DFT results

NiVCaSb2 (#22); DFT-PBEsol; density of electronic states g(E) within roughly 0.4 eV on either side of the Fermi level 0.673 states/eV per atom; spin polarisation in the vicinity of the Fermi level 25.93 %; frequency of the highest optical mode at Γ in the computed cell 287.4 cm⁻¹; largest atomic spin magnetic moment 1.331 Bohr magnetons
Bi2LiLa (#129), using the LaPdBi2 cell parameters; DFT-r2SCAN; lowest optical-branch frequency at the BZ center (negative for an imaginary mode) 46.57 cm⁻¹